- gas-phase dissociation SF3Cl⁺ (in loosely held pieces) → SF3⁺ + Cl: ωB97M-V//ωB97X-D3(BJ) (remark: not checked against measurements) dissociation energy at 0 K 0.30 eV
- N at the coincidence interface of Mo(110) with N-terminated wurtzite AlN(000-1), one solute atom per 0.84 nm², matched at 6:5 surface cells, rotated by 19.5°, AlN strained by 1.4% and -0.6%: DFT (PBEsol) (remark: the same calculation in r2SCAN missed its lab check; an idealized interface, with no sites tried inside the AlN; includes a transfer of charge that parted faces wouldn't have) Rice-Wang change in the work of separation per solute atom (negative if embrittling) (solute on the AlN fracture surface) 0.35 eV
- gas-phase reaction [Ti(OiPr)4]2 → 2 Ti(OiPr)4: a collision-limit estimate on r2SCAN-D4//PBE0-D3(BJ) (remark: not checked against measurements; at the collision or kT/h limit) log10 of an upper bound on the high-pressure rate constant in s⁻¹ (200 °C) 13.0
- fragmentation of gaseous HfF(NH<sub>2</sub>) into HfF and NH<sub>2</sub>⁻ upon electron capture: PBE0-D3(BJ)//ωB97X-D3(BJ) (remark: not checked against measurements; the spin-orbit correction may lower a closed shell slightly too much) thermochemical threshold energy at 0 K 3.78 eV